Simulation summary

Compound	Symmetry	System	Theory	Remark	Result
MgSiPAs	I212121	-	PBEsol	-	m_e* 0.34 m_e
YSc4AlN6 (yttrium scandium aluminum nitride)	Pm	Sn on the Sc site (Sn_Sc) (site 4 of 4), 1 of 16 replaced	HSE06	-	computed widest gap in the density of states around E_F 1.361 eV; computed gap between the highest occupied and lowest unoccupied levels 0.000 eV
intermetallic La2CuSn4	Pm	-	PBEsol	-	DOS near E_F (about ±0.4 eV) 0.350 states/eV per atom
Ba5SrTi4O14 (barium strontium titanium oxide)	Amm2	-	PBEsol	doubtful	direction-averaged hole mass m_h (harmonic mean) 1.356 m_e
La3Li3Bi3Sb (lanthanum lithium bismuth antimonide)	Cc	-	HSE06	doubtful: it includes the strain energy of another functional's geometry	La3Li3Bi4–La3Li3Sb4 mixing energy (I-43d endmembers as reference) 1.877 meV atom⁻¹
Li2Pb2S3 (lithium lead sulfide)	C2/m	-	r2SCAN	-	m_e* 0.29 m_e
intermetallic Ba5RhAu2	Pbam	-	r2SCAN	-	atomic volume 37.3 Å^3/atom
intermetallic Ir2Ni5Ga	Fmmm	-	HSE06	-	computed bandgap energy 0.00 eV
2H-NbS2	-	Ir on the Nb site (Ir_Nb), 1 of 8 replaced	HSEsol	doubtful: the cells may differ in a second way, such as a distortion that only some of them made, so their differences needn't come from the stated change	DOS near E_F (about ±0.4 eV) 0.280 states/eV per atom
Ta4SnC2P	-	(11-20) film, roughly 8 angstroms thick, using the ordered phase's crystallographic axes, outermost tin atoms replaced by germanium	optB88-vdW	-	vacuum work function 4.49 eV
HfTi3Al2C2 (hafnium titanium aluminum carbide)	P3m1	neutral C interstitial (C_i), 32-atom supercell, referenced to the pure elements	r²SCAN+SOC	-	E_form 1.00 eV
Na3NbSe4 (sodium niobium selenide)	I-43m	-	MS2	-	computed lowest direct bandgap 1.579 eV